Calculated properties

We ran r2SCAN+rVV10 shifted to the HSE06 gap on K3Na2TlCl6 in C2/m, monoclinic and found that its n (λ = 589 nm, E at 32° to a) is 1.69, its index of refraction for b-polarized light (589 nm) is 1.70 and its refractive index n for 589 nm light polarised at 45° to the c axis is 1.71.
We ran DFT-r2SCAN on Ca5BC4Cl3 in Cmcm, orthorhombic and found that its r2SCAN-calculated gap in the absence of spin-orbit effects is 0.93 eV.
We ran DFT-r2SCAN on Ra2EuUO6 in P21/c, monoclinic and found that its volume is 17.6 Å^3/atom.
We ran DFT-r2SCAN on Rb3Ca2PaO6 in C2/m, monoclinic and found that its Rb 4p orbital occupancy per atom is 5.9, its VBM-referenced center of mass of the occupied Rb 4p partial DOS is -10.12 eV, its Pa 6d orbital occupancy per atom is 1.7, its VBM-referenced center of mass of the occupied Pa 6d partial DOS is -2.22 eV, its Pa 5f orbital occupancy per atom is 1.5 and its VBM-referenced center of mass of the occupied Pa 5f partial DOS is -1.05 eV.
We ran r2SCAN+SOC on NaGaGe in P63/mmc, hexagonal and found that its hole-band spin splitting is 0.00 meV, its valence-band spin-splitting coefficient α is 0.00 eV Å, its conduction-band spin splitting is 0.00 meV and its spin-splitting strength α in the conduction band is 0.00 eV Å.
When TiCrRuGa in F-43m, cubic is calculated with DFT-r2SCAN, the real relative permittivity (n² − k²) at 633 nm is 16 and the dielectric loss factor ε″ at 633 nm wavelength is 28.
We ran r2SCAN+rVV10 on CuIn2AsTe2 in I-4m2, tetragonal and found that its single-crystal elastic constant C11 is 92.0 GPa, its single-crystal elastic constant C12 is 26.8 GPa, its single-crystal elastic constant C13 is 44.7 GPa, its single-crystal elastic constant C33 is 75.4 GPa, its single-crystal elastic constant C44 is 32.1 GPa and its single-crystal elastic constant C66 is 14.7 GPa.
We ran r2SCAN+rVV10 on Sr2ZnAs2 in Ibam and found that its electron DOS effective mass is 0.71 m0, its N_c at 300 K is 1.5e+19 cm⁻³, its CB1–CB2 separation is 0.29 eV, its effective mass of holes is 0.63 m0, its DOS effective mass m*_DOS (holes) is 0.86 m0 and its effective density of states for holes at T = 300 K is 2e+19 cm⁻³.